DFT results

[rev-vdW-DF2//r2SCAN+rVV10] a-SiO2 (4.1 OH/nm²), reaction O-H* + SiH(NMe2)3 → O-SiH(NMe2)2* + HNMe2 (SiH(NMe2)3 = tris(dimethylamino)silane) at a full inhibitor layer of (dimethylamino)trimethylsilane (bound by SiMe3(NMe2) + H* → SiC3H9* + C2H7N; 2.8 per nm²), supercell area of 1.45 nm² (remark: not checked against measurements; one patch of a glass that a learned potential made; the slab has a lower form): reaction energy between isolated reactants and isolated products = 0.50 eV
[rev-vdW-DF2] the reaction CH3C(CH)CH* → CH3CCH* + CH* on Mo(110) (remark: not checked against measurements): ΔE of reaction with adsorbates at infinite separation = -1.12 eV